| Crystal | Symmetry | System | Functional | Volume [Å³/atom] |
|---|---|---|---|---|
| CaYLiS3 (calcium yttrium lithium sulfide) | C2/m | - | r2SCAN meta-GGA | 21 |
| MgCN2 | R-3m | +1% equibiaxial strain in (0001) | DFT (PBEsol) | 11 |
| BiSb3Se6 | Pm | - | DFT-LDA | 26 |
| V2GaC (vanadium gallium carbide) | R-3m | - | r2SCAN+rVV10 | 12 |